First-principles data

According to PBEsol+DMFT, Ti3Sn in Pm-3m (-0.5% uniaxial strain along [111]) has a maximum dynamically screened moment of a d shell in the paramagnetic state of 0.365 Bohr magnetons, a largest instantaneous d-shell moment m_inst of 1.698 Bohr magnetons and a quasi-particle mass in units of the bare band mass of 1.339.
According to r2SCAN+D3(BJ), monoclinic Ge2SSe3 in Cm, No. 8 (remark: without LO-TO splitting) has a highest Γ-point phonon frequency of 411 cm^-1.
According to DFT (PBEsol), TiRhIrIn in F-43m has a calculated VBM–CBM gap of 0.00 eV.
According to r2SCAN meta-GGA, BeCu2GeSe3S in Cm has a mean nearest-neighbour (NN) distance of sulfur for a coordination number of 4 of 2.233 Å and a mean nearest-neighbour (NN) distance of selenium for a coordination number of 4 of 2.367 Å.